First-principles data

[rev-vdW-DF2] Ti(C6H6)2/C54-TiSi2(111) (Si termination, H precoverage 13.2 nm⁻²), surface cell area 1.82 nm² (remark: the surface itself rearranges; the layer rearranges into a lower form than its reference; the layer has a lower arrangement that the search missed; the search may have missed a lower arrangement of the layer; may include a further rebuilding of the surface): longest intra-adsorbate Ti-C bond length = 2.30 Å, max. C-C bond length (adsorbate) = 1.43 Å